DFT results

compound	symmetry	case	functional	result
alpha-SnO	-	platinum atom occupying a tin lattice site (PtSn)	r2SCAN+rVV10	nearest-neighbour Pt–O distance, charge state 0 2.02 Å; off-center displacement of Pt (charge state 0) 0.90 Å
Si2ON2	Cmc21	Pt on Si's site	DD-RSH-CAM	nearest-neighbour Pt–O distance, charge state -1 1.95 Å; off-center displacement of Pt (charge state -1) 0.42 Å; nearest-neighbour Pt–O distance, charge state -2 2.00 Å; off-center displacement of Pt (charge state -2) 0.53 Å; nearest-neighbour Pt–N distance, charge state -3 2.03 Å; off-center displacement of Pt (charge state -3) 0.75 Å